{"formula": "Ta₅Hf₂", "sg": "I4/mmm", "xc": "PET-OMAD-S (machine-learned potential)", "bulk modulus [GPa]": 134}
{"formula": "W4AgRhAl6", "sg": "P-3m1", "xc": "PET-OMat-S (machine-learned potential)", "bulk modulus [GPa]": 175}
{"formula": "HfAgZn₂", "sg": "Fm-3m", "case": "on the lattice of LaAgZn2", "xc": "HSE12", "bulk modulus [GPa]": 25}
{"formula": "C₅H₅FIN", "sg": "P2₁/m", "xc": "PET-MAD-S 1.6+D3(BJ) (machine-learned potential)", "remark": "doubtful: it relaxed to a cell whose proportions differ from the given one's by over 8%", "bulk modulus [GPa]": 10}
{"formula": "TaCu₄Al₃", "sg": "P4/mmm", "xc": "PET-OMat-S (machine-learned potential)", "bulk modulus [GPa]": 137}
{"formula": "Ba₂Ag₄InGe₃", "sg": "P-4m2", "case": "on the lattice of Ba2Ag4InSn3", "xc": "DFT (PBEsol)", "bulk modulus [GPa]": 34}
{"formula": "WCo₂Zn", "sg": "P4/mmm", "xc": "DFT (PBEsol)", "bulk modulus [GPa]": 234}
{"formula": "ordered NiGe₀.₅Si₀.₅", "sg": "P4/nmm", "xc": "PET-OMat-S (machine-learned potential)", "bulk modulus [GPa]": 151}
{"formula": "wurtzite-derived Mg₂PN₃", "xc": "GAM", "bulk modulus [GPa]": 150}
{"formula": "Ti₈CoPd₃", "sg": "P4/mmm", "xc": "MACE-MPA-0 (machine-learned potential)", "bulk modulus [GPa]": 161}
{"formula": "YSe", "sg": "Fm-3m", "case": "on the lattice of YS", "xc": "DFT (PBEsol)", "bulk modulus [GPa]": 146, "expt.": "unstrained YSe (Fm-3m): bulk modulus 82 GPa"}
{"formula": "La4Li4SiGe3", "sg": "C2", "xc": "DFT (r2SCAN)", "bulk modulus [GPa]": 51}
{"formula": "ordered MgPbP₁.₅As₀.₅", "sg": "C2", "xc": "DFT (PBEsol)", "bulk modulus [GPa]": 51}
{"formula": "FrKNaBi", "sg": "P-3m1", "case": "on the lattice of FrKNaSb", "xc": "DFT (PBEsol)", "bulk modulus [GPa]": 14}
{"formula": "CdSnZn₂Te₄", "sg": "C2/m", "xc": "MACE-MPA-0 (machine-learned potential)", "bulk modulus [GPa]": 45}
{"formula": "AlMoIrRh", "sg": "Pmmm", "xc": "DFT (PBEsol)", "bulk modulus [GPa]": 258}
{"formula": "Cs2SrZn2S4", "sg": "C2/m", "xc": "DFT (PBEsol)", "bulk modulus [GPa]": 28}
{"formula": "Ta₄IrCu₃", "sg": "Pmmm", "xc": "DFT (PBEsol)", "bulk modulus [GPa]": 219}
{"formula": "MoPdTe4", "sg": "P21/c", "xc": "DFT (r2SCAN)", "bulk modulus [GPa]": 87}
{"formula": "ordered Cd₀.₅Zn₀.₅Se₀.₇₅Te₀.₂₅", "sg": "C2", "xc": "Stillinger-Weber (force field)", "bulk modulus [GPa]": 60}
{"formula": "Mg₂Zn₄Se₅S", "sg": "P1", "xc": "PET-OMat-S (machine-learned potential)", "bulk modulus [GPa]": 53}
{"formula": "MgCu₂SnTe₄", "sg": "I-42m", "xc": "DFT (r2SCAN)", "bulk modulus [GPa]": 48}
{"formula": "ordered Cd₀.₂₅Zn₀.₇₅Se", "sg": "I-42m", "xc": "DFT (r2SCAN)", "bulk modulus [GPa]": 62}
{"formula": "NbCu₇", "sg": "Fm-3m", "xc": "MACE-MPA-0 (machine-learned potential)", "bulk modulus [GPa]": 136}